[r²SCAN+rVV10] bare C54-TiSi2(001), O atom (in Cl2MoO; bonded to Mo, and to Si and Ti of the surface) of reacted MoOCl4 (split into Cl2Mo (on Si and Ti), O (on Si and Ti) and 2 × Cl (on Ti)), coverage 0.64 per nm² (remark: the thin slab distorts; the surface is metastable, as it has a lower form; other products may be lower): r(O-Mo) = 2.17 Å, distance from adsorbate O to the bonded surface Si atom = 1.71 Å, distance from adsorbate O to the bonded surface Ti atom = 2.03 Å, height above the topmost non-hydrogen atom of the adsorbate-free surface = 1.3 Å
[DFT (PBEsol)] Si diffusion along the Σ3 (110) twist grain boundary in bcc Mo (remark: the same calculation in r2SCAN missed its lab check): solute segregation energy from the preferred site in bulk molybdenum (negative for binding) = -0.10 eV